| crystal | symmetry | theory | hole effective density of states (Nv) at 300 K [per cm³] | VB1–VB2 splitting in the spin channel of the VBM [eV] | energy offset to the valence-band maximum of the other spin channel [eV] |
|---|---|---|---|---|---|
| AgZnNiF₆ | C2/c | r2SCAN+U | 2.6e+20 | 0.00 | 0.18 |